| Crystal | Case | Theory | Result |
|---|---|---|---|
| 4H-SiC | As(Si)-Mg(Si), 4H polytype, charge +1, spin 1, on the hexagonal site of Si and the quasi-cubic site of Si, about Cs symmetry, nucleus: C with 4 Si at 1.88 to 1.89 Å, 2.88 Å from the atom with the most spin, mean of 2 alike | HSE06 | isotropic ¹³C hyperfine coupling a 7.53 MHz; axial ¹³C hyperfine coupling b (A∥ = a + 2b) 3.31 MHz; net spin on the atom (in its Voronoi cell) 0.059 electrons; net s spin on the atom (in its PAW sphere) 0.003 electrons; net p spin on the atom (in its PAW sphere) 0.035 electrons |
| cubic diamond (C) | Mg(C)-S(C), charge +1, spin 1/2, about C3v symmetry, nucleus: C with 3 C at 1.47 to 1.59 Å and 1 Mg at 1.82 Å, with the most spin, mean of 3 alike | PBEsol on HSE06 geometries | isotropic ¹³C hyperfine coupling a 21.4 MHz; axial ¹³C hyperfine coupling b (A∥ = a + 2b) 18.2 MHz; net spin on the atom (in its Voronoi cell) 0.150 electrons |